Calculated properties

When Co1 Mo1 P1 (100) (Pnma) (8.6 Å thick layer) is calculated with DFT (LDA), the density of states within about 0.2 eV of the Fermi energy is 0.896 states/eV per atom.
We ran DFT-HSE06 on a neutral K-on-Fr antisite in Fr2KYBr6 (Fm-3m) (40-atom cell, from the pure elements) (remark: doubtful: it includes the strain energy of another functional's geometry) and found that its E_form is 0.44 eV.
When Ca2 Cd1 O3 (P-3m1) is calculated with DFT (LDA) (remark: doubtful: it includes the strain energy of another functional's geometry), the heat of formation is -2.76 eV per atom.
When Au4 Cu1 Ga2 Sr1 (R-3m) is calculated with DFT-HSE06, the computed bandgap is 0.00 eV.
We ran DFT-r2SCAN on TiTa2Si4Ge2 (P1) and found that its computed bandgap is 0.00 eV.
When a neutral Si vacancy in IrRhCuSi (F-43m) (32-atom cell) is calculated with SCAN+rVV10 (remark: doubtful: the average over energy may be far from the value at the Fermi level itself, and can even change the other way), the density of states within about 0.4 eV of the Fermi energy is 0.700 states/eV per atom.
When substitutional silicon on the phosphorus site (Si_P) (site 3 of 3) in In2 N1 P1 (Cm) (1 of 9 replaced) is calculated with r2SCAN-L (remark: doubtful: it includes the strain energy of another functional's geometry), the substitution energy is 1.89 eV.
When substitutional tellurium on the bismuth site (Te_Bi) (site 2 of 2) in Ba1 Bi1 O3 (P-1) (1 of 6 replaced) is calculated with vdW-DF2, the density of states within about 0.4 eV of the Fermi energy is 0.101 states/eV per atom.
When substitutional carbon on the nitrogen site (C_N) (site 2 of 5) in Al1 N1 (R3m) (1 of 35 replaced) is calculated with SCAN (remark: doubtful: it includes the strain energy of another functional's geometry), the substitution energy is 5.12 eV.
We ran rVV10 on substitutional nitrogen on the sulfur site (N_S) in Hf1 S1 Te1 (P21/m) (1 of 8 replaced) and found that its substitution energy is 0.60 eV.
We ran DFT-r2SCAN on C3 Sc2 W2 (P-1) and found that its lattice parameter a is 3.183 angstrom, its unit-cell parameter b is 5.454 angstrom and its c-axis lattice parameter is 5.709 angstrom.
We ran HLE16 on Ge2 Lu2 O7 (110) (C2/m) (10.7 Å thick layer) and found that its ionization potential is 8.30 eV.